DFT results

At the r²SCAN level, interstitial H near the interface of HfO2 on In-terminated InP(001) (4.5 Å into the InP from interface 2, the lower cation-terminated (001) face of InP against HfO2, bonded to 1 H at charge +1, bonded to 1 In at charge -1) (remark: one site in one model; shallow levels aren't counted; the defect moves or rebonds away from this site; its depth differs with its charge) shows a stable charge across the gap of InP of 1 e.